When GeSiC₂ (space group P-6m2, hexagonal) (+0.75% biaxial strain parallel to (0001)) is calculated with r2SCAN+rVV10, the energy difference ΔE with respect to the unstrained lattice is 3.428 meV atom⁻¹ and the average in-plane stress (σxx + σyy)/2 (tensile > 0) is 4.861 GPa.
When Ta₂LiKO₆ (space group R3, rhombohedral) (-2.4% biaxial strain parallel to (0001)) is calculated with PBE, the energy difference ΔE with respect to the unstrained lattice is 7.888 meV atom⁻¹ and the average in-plane stress (σxx + σyy)/2 (tensile > 0) is -3.905 GPa.
When Cd4S2SeTe (space group Cm) (-1% biaxial strain in the (001) plane) is calculated with Stillinger-Weber (force field), the energy difference ΔE with respect to the unstrained lattice is 1.780 meV atom⁻¹ and the average in-plane stress (σxx + σyy)/2 (tensile > 0) is -1.044 GPa.
We ran PET-OMat-S (machine-learned potential) on NiFe₃B₂ (space group Cmcm, orthorhombic) (+1% biaxial strain parallel to (001)) and found that its energy difference ΔE with respect to the unstrained lattice is 2.283 meV atom⁻¹ and its average in-plane stress (σxx + σyy)/2 (tensile > 0) is 4.040 GPa.
We ran MACE-MPA-0 (machine-learned potential) on Al₇NiPt₂Ru₄ (space group P4mm, tetragonal) (+1.2% [110] uniaxial strain) and found that its energy difference ΔE with respect to the unstrained lattice is 1.536 meV atom⁻¹ and its uniaxial stress σ (positive in tension) is 3.003 GPa.
When Sn2GeTe3 (space group P-3m1) (-2% biaxial strain in the (0001) plane) is calculated with MS2 (remark: doubtful), the energy difference ΔE with respect to the unstrained lattice is 5.683 meV atom⁻¹.
When RbCl (space group Pm-3m, cubic) (+0.5% biaxial strain parallel to (110)) is calculated with PBE, the energy difference ΔE with respect to the unstrained lattice is 0.152 meV atom⁻¹ and the average in-plane stress (σxx + σyy)/2 (tensile > 0) is 0.150 GPa.
We ran PBEsol on InAl5N5Sb (space group P3m1) (-2% biaxial strain in the (0001) plane) (remark: doubtful) and found that its energy difference ΔE with respect to the unstrained lattice is 10.97 meV atom⁻¹.
When Nb₅Si₃ (space group I4/mcm, tetragonal) (+3% biaxial strain parallel to (001)) is calculated with CHGNet 0.3.0 (machine-learned potential), the energy difference ΔE with respect to the unstrained lattice is 12.37 meV atom⁻¹ and the average in-plane stress (σxx + σyy)/2 (tensile > 0) is 4.318 GPa.
We ran PW91 on Pb2SO5 (space group C2/m) (+2% biaxial strain in the (001) plane) and found that its energy difference ΔE with respect to the unstrained lattice is 2.449 meV atom⁻¹ and its average in-plane stress (σxx + σyy)/2 (tensile > 0) is 1.311 GPa.
When NbZrN₂ (space group P-6m2, hexagonal) (+3% biaxial strain parallel to (0001)) is calculated with SevenNet-l3i5 (machine-learned potential), the energy difference ΔE with respect to the unstrained lattice is 31.54 meV atom⁻¹ and the average in-plane stress (σxx + σyy)/2 (tensile > 0) is 13.90 GPa.
When AlInP₂ (space group P-4m2, tetragonal) (+1% [110] uniaxial strain) is calculated with MS2, the energy difference ΔE with respect to the unstrained lattice is 0.494 meV atom⁻¹ and the uniaxial stress σ (positive in tension) is 0.736 GPa.
When Sn₂MgCdO₆ (space group R3, rhombohedral) (-2.4% biaxial strain parallel to (11-20)) is calculated with MACE-MPA-0 (machine-learned potential), the energy difference ΔE with respect to the unstrained lattice is 10.65 meV atom⁻¹ and the average in-plane stress (σxx + σyy)/2 (tensile > 0) is -5.899 GPa.
We ran PET-OMat-S (machine-learned potential) on wurtzite BN (-1% biaxial strain parallel to (10-10)) and found that its energy difference ΔE with respect to the unstrained lattice is 3.756 meV atom⁻¹ and its average in-plane stress (σxx + σyy)/2 (tensile > 0) is -10.35 GPa.
We ran revPBE on Al₂NP (space group R3m, rhombohedral) (+1.5% biaxial strain parallel to (0001)) and found that its energy difference ΔE with respect to the unstrained lattice is 4.704 meV atom⁻¹ and its average in-plane stress (σxx + σyy)/2 (tensile > 0) is 3.144 GPa.
We ran PET-OMat-S+D3(BJ) (machine-learned potential) on ZrHf₃O₈ (space group P-42m, tetragonal) (-2% [001] uniaxial strain) and found that its energy difference ΔE with respect to the unstrained lattice is 4.119 meV atom⁻¹ and its uniaxial stress σ (positive in tension) is -6.175 GPa.
We ran PET-OMat-S+D3(BJ) (machine-learned potential) on Cd₃ZnO₄ (space group P-43m, cubic) (+0.5% biaxial strain parallel to (001)) and found that its energy difference ΔE with respect to the unstrained lattice is 0.157 meV atom⁻¹ and its average in-plane stress (σxx + σyy)/2 (tensile > 0) is 0.322 GPa.
We ran PBEsol on AlN (space group F-43m) (+2% biaxial strain in the (111) plane, other dimensions held) and found that its energy difference ΔE with respect to the unstrained lattice is 12.89 meV atom⁻¹ and its average in-plane stress (σxx + σyy)/2 (tensile > 0) is 9.608 GPa.
We ran PET-MAD-S 1.6 (machine-learned potential) on Zn₃MgO₄ (space group P3m1, trigonal) (under uniaxial strain of +2% in the [0001] direction, other dimensions fixed) and found that its energy difference ΔE with respect to the unstrained lattice is 2.979 meV atom⁻¹ and its uniaxial stress σ (positive in tension) is 4.029 GPa.
When HfGeTe₄ (space group Cmc2₁, orthorhombic) (+0.75% biaxial strain parallel to (010)) is calculated with rev-vdW-DF2, the energy difference ΔE with respect to the unstrained lattice is 0.757 meV atom⁻¹ and the average in-plane stress (σxx + σyy)/2 (tensile > 0) is 0.570 GPa.
We ran MACE-MPA-0 (machine-learned potential) on mikasaite (Fe₂S₃O₁₂) (+2% biaxial strain parallel to (0001)) and found that its energy difference ΔE with respect to the unstrained lattice is 2.341 meV atom⁻¹ and its average in-plane stress (σxx + σyy)/2 (tensile > 0) is 1.334 GPa.
We ran GFN1-xTB (tight binding) on 2H-WSe₂ (+1.6% biaxial strain parallel to (0001)) and found that its energy difference ΔE with respect to the unstrained lattice is 5.935 meV atom⁻¹ and its average in-plane stress (σxx + σyy)/2 (tensile > 0) is 3.053 GPa.
When ScYN₂ (space group C2/m, monoclinic) (-0.8% [100] uniaxial strain) is calculated with PBEsol, the energy difference ΔE with respect to the unstrained lattice is 0.876 meV atom⁻¹ and the uniaxial stress σ (positive in tension) is -2.615 GPa.
We ran PET-OMAD-S (machine-learned potential) on Ir3Pt (space group Cmmm) (+0.8% uniaxial strain along [100]) and found that its energy difference ΔE with respect to the unstrained lattice is 1.295 meV atom⁻¹ and its uniaxial stress σ (positive in tension) is 3.634 GPa.